Calculated properties

r2SCAN meta-GGA run on RaNiSi in Pnma finished: energy of formation = -0.4 eV per atom
r2SCAN meta-GGA run on monoclinic WNa₃O₄Cl in P2₁ finished: energy of formation = -2.2 eV per atom